Computed values

[r2SCAN meta-GGA] Mg2CuAlSe4 in I-42m, (100)-plane biaxial strain: +1.5% (remark: without LO-TO splitting): highest optical phonon frequency at Γ = 348 cm^-1